When a freestanding HfO<sub>2</sub> membrane with (001) faces and 6 cation layers, derived from the monoclinic P21/c polymorph (with 1 HF taken up on each face per 26 Å² cell) is calculated with one-shot HSE06 on r2SCAN+rVV10 orbitals and geometries (remark: not checked against measurements), the surface energy (mean of both faces, relative to the crystal and free HF at 0 K) is 0.2 J/m2, the energy above the monoclinic bulk (space group P21/c), with HF referenced to the free molecule at 0 K is 48.8 meV per cation and the adsorption energy per HF relative to the bare film (negative if favorable) is -2.367 eV.
When a freestanding ZrO<sub>2</sub> membrane with (111) faces and 5 cation layers, derived from the monoclinic P21/c polymorph (with 3 H2O taken up on each face per 49 Å² cell) is calculated with r2SCAN+rVV10 (remark: this method missed its lab check), the surface energy (mean of both faces, relative to the crystal and free H2O at 0 K) is 0.1 J/m2 and the adsorption energy per H<sub>2</sub>O relative to the bare film (negative if favorable) is -1.492 eV.
When a (101)-oriented orthorhombic Rh<sub>2</sub>Si surface in Pnma (outer planes as cut: Si/Rh/Rh/Si at depths of 0.0/0.4/1.2/1.5 Å, axes: 5.5 × 3.9 × 7.4 Å) is calculated with rev-vdW-DF2 (remark: not checked against measurements), the surface energy (at mid-range chemical potentials) is 2.4 J/m2, the surface energy (Si-poor limit) is 2.5 J/m2 and the surface energy (Si-rich limit) is 2.3 J/m2.
We ran r2SCAN on r2SCAN+rVV10 geometries on a freestanding anatase-phase (I41/amd) TiO<sub>2</sub> nanosheet with (100) faces and 6 cation layers (bare) (remark: not checked against measurements) and found that its surface energy (mean of both faces) is 0.8 J/m2 and its absolute difference in E<sub>vac</sub> between the top and bottom surfaces is 0.00 eV.
We ran HSE06 on r2SCAN+rVV10 geometries on a free-standing (100) film of 6 cation layers cut from polar orthorhombic (Pca21) Hf0.5Zr0.5O2 (polar axis c, Hf and Zr in alternate planes, at +3% biaxial strain, bare) (remark: not checked against measurements; it may have no barrier to the lower form; only metastable) and found that its surface energy (mean of both faces, relative to the equally strained crystal) is 1.6 J/m2, its excess energy over the strain-free bulk monoclinic polymorph (P21/c) is 609.3 meV per cation and its ΔE<sub>vac</sub> (P+ surface minus P− surface) is 0.52 eV.
When the 6-cation-layer free-standing (001) slab of C2/m θ-Al<sub>2</sub>O<sub>3</sub> (indexed on a 11.8 × 2.9 × 5.6 Å cell, 2×1 cell, with 1 × (O replaced by 2 F) on each face per 34 Å² cell) is calculated with r2SCAN on r2SCAN+rVV10 geometries (remark: not checked against measurements), the surface energy (mean of both faces, relative to the crystal and free HF and H2O at 0 K) is 0.8 J/m2, the energy relative to the bulk α (corundum, R-3c) phase and free HF and H2O at 0 K is 202.7 meV per cation, the energy of the crystal that it was cut from relative to the bulk α (corundum, R-3c) phase is 54.6 meV per cation, the ΔE per O → 2 F exchange vs. the bare slab (HF in, H<sub>2</sub>O out, negative if favorable) is -3.566 eV and the absolute difference in E<sub>vac</sub> between the top and bottom surfaces is 0.00 eV.
When an isolated MgO(110) slab of 10 cation planes built from the B1 (Fm-3m) phase (2×2 cell, with 2 HF taken up on each face per 50 Å² cell) is calculated with r2SCAN+rVV10 (remark: not checked against measurements), the surface energy (mean of both faces, relative to the crystal and free HF at 0 K) is 0.5 J/m2, the energy relative to the bulk rock salt (Fm-3m) phase and free HF at 0 K is 83.6 meV per cation and the adsorption energy per HF relative to the bare film (negative if favorable) is -3.348 eV.
When a (103)-oriented tetragonal Al<sub>3</sub>V surface in I4/mmm (outer planes as cut: Al/Al/V/Al at depths of 0.0/0.6/1.1/1.7 Å, axes: 3.8 × 3.8 × 8.3 Å) is calculated with rev-vdW-DF2 (remark: not checked against measurements), the surface energy (at mid-range chemical potentials) is 2.1 J/m2, the surface energy (Al-poor limit) is 2.1 J/m2 and the surface energy (Al-rich limit) is 2.0 J/m2.
We ran r2SCAN on r2SCAN+rVV10 geometries on a free-standing α-PbO<sub>2</sub>-type (Pbcn) GeO<sub>2</sub>(100) slab with 6 cation layers (indexed on a 4.3 × 5.3 × 4.8 Å cell, bare) (remark: not checked against measurements) and found that its surface energy (mean of both faces) is 1.8 J/m2, its E − E<sub>bulk</sub>(rutile, P42/mnm) is 588.1 meV per cation, its relative energy of the corresponding bulk phase (bulk rutile, P42/mnm, taken as zero) is 108.8 meV per cation and its absolute difference in E<sub>vac</sub> between the top and bottom surfaces is 0.01 eV.
We ran one-shot HSE06 on r2SCAN+rVV10 orbitals and geometries on an unsupported w-AlN(11-20) film (P6_3mc, 8 cation layers) (bare) (remark: not checked against measurements) and found that its surface energy (mean of both faces) is 2.5 J/m2 and its ΔE vs. bulk WZ (P63mc) is 510.9 meV per cation.
We ran r2SCAN+rVV10//rev-vdW-DF2 on a (001)-oriented orthorhombic Ni<sub>2</sub>Si surface in Pnma (outer planes as cut: Ni/Ni/Si/Ni at depths of 0.0/0.9/1.2/1.9 Å, axes: 5.0 × 3.7 × 7.0 Å) (remark: not checked against measurements) and found that its surface energy (at mid-range chemical potentials) is 3.1 J/m2.
When a free-standing (110) film of 4 cation layers cut from rutile (P42/mnm) SnO2 (at -2% biaxial strain, bare) is calculated with LDA on r2SCAN+rVV10 geometries (remark: not checked against measurements), the surface energy (mean of both faces, relative to the equally strained crystal) is 1.3 J/m2, the energy relative to the bulk rutile (P42/mnm) phase without strain is 462.4 meV per cation, the energy of the equally strained crystal that it was cut from relative to the bulk rutile (P42/mnm) phase without strain is 31.6 meV per cation and the absolute difference in E<sub>vac</sub> between the top and bottom surfaces is 0.01 eV.
When an isolated GaN(110) slab of 5 cation planes built from the B1 (Fm-3m) phase (bare) is calculated with HSE06 on r2SCAN+rVV10 geometries (remark: not checked against measurements; unsure, as the film's gap is nearly or fully closed in r2SCAN+rVV10; it may have no barrier to the lower form; only metastable), the surface energy (mean of both faces) is 2.2 J/m2 and the ΔE vs. bulk WZ (P63mc) is 1661.2 meV per cation.
When a (40-43)-oriented hexagonal Ru surface in P6<sub>3</sub>/mmc (unreconstructed, terrace ending in a close pair of planes, vicinal to (10-11), lowest-energy edge termination in PBEsol, whose least coordinated atom is Ru with 8 neighbours) is calculated with RPBE on rescaled PBEsol geometries (remark: not checked against measurements), the surface energy is 2.7 J/m2.
We ran RPBE on rescaled PBEsol geometries on the (2 2 -1) surface of cubic AlNi in Pm-3m (unreconstructed, vicinal to (110), lowest-energy edge termination in PBEsol at midway chemical potentials, whose least coordinated atom is Al with 7 neighbours, with 0.5 more Al atoms per period than the crystal and its terraces would have) (remark: not checked against measurements) and found that its surface energy (chemical potentials midway between the pure elements' limits) is 1.7 J/m2.
When a free-standing fluorite (Fm-3m) CeO<sub>2</sub>(111) slab with 5 cation layers (with 1 H2O taken up on each face per 51 Å² cell) is calculated with r2SCAN on r2SCAN+rVV10 geometries (remark: the same calculation in r2SCAN+rVV10 missed its lab check), the surface energy (mean of both faces, relative to the crystal and free H2O at 0 K) is 0.7 J/m2 and the adsorption energy per H<sub>2</sub>O relative to the bare film (negative if favorable) is -0.602 eV.
When a (111)-oriented orthorhombic TiSi<sub>2</sub> surface in Fddd (outer planes as cut: Si/Si/Si/Si at depths of 0.0/0.9/1.2/2.2 Å, axes: 4.8 × 8.3 × 8.5 Å) is calculated with rev-vdW-DF2 (remark: not checked against measurements), the surface energy (at mid-range chemical potentials) is 2.0 J/m2, the surface energy (Si-poor limit) is 2.1 J/m2 and the surface energy (Si-rich limit) is 1.9 J/m2.
When an unsupported w-ZnO(10-10) film (P6_3mc, 6 cation layers) (2×1 cell, with 2 × (O replaced by NH) on each face per 34 Å² cell) is calculated with r2SCAN+rVV10 (remark: not checked against measurements; unsure, as the film's gap is nearly or fully closed in r2SCAN+rVV10), the surface energy (mean of both faces, relative to the crystal and free NH3 and H2O at 0 K) is 1.8 J/m2, the energy relative to the bulk wurtzite (P63mc) phase and free NH3 and H2O at 0 K is 306.0 meV per cation and the reaction energy ΔE per replacement of O with NH on the pristine film, consuming NH<sub>3</sub> and releasing H<sub>2</sub>O (negative if favourable) is 0.481 eV.
We ran r2SCAN+rVV10 on a free-standing β-Ga<sub>2</sub>O<sub>3</sub> (-201) slab (C2/m phase) with 10 cation layers (indexed on a 12.2 × 3.0 × 5.8 Å cell, bare) (remark: not checked against measurements) and found that its surface energy (mean of both faces) is 1.3 J/m2, its energy relative to the bulk β (C2/m) phase is 181.4 meV per cation and its absolute difference in E<sub>vac</sub> between the top and bottom surfaces is 0.00 eV.
We ran optB88-vdW//rev-vdW-DF2 on the (10-10) surface of TaSi2 in P6422 (outer planes as cut: Si/Si2/Ta/Si2 at depths of 0.0/0.7/1.3/2.0 Å) (remark: not checked against measurements) and found that its surface energy (at mid-range chemical potentials) is 2.2 J/m2.
When a (101)-oriented orthorhombic RhSi surface in Pnma (outer planes as cut: Si/Si/Rh2/Rh2 at depths of 0.0/0.5/0.7/2.4 Å, axes: 5.6 × 3.1 × 6.4 Å) is calculated with rev-vdW-DF2 (remark: not checked against measurements), the surface energy is 2.0 J/m2.
When a (111)-oriented tetragonal Al<sub>2</sub>Cu surface in I4/mcm (outer planes as cut: Al/Al2/Al/Cu2 at depths of 0.0/0.6/1.2/1.4 Å, axes: 6.0 × 6.0 × 4.9 Å) is calculated with r2SCAN+rVV10//rev-vdW-DF2 (remark: not checked against measurements; in this method the crystal is unstable against its neighbouring phases), the surface energy (at mid-range chemical potentials) is 1.4 J/m2.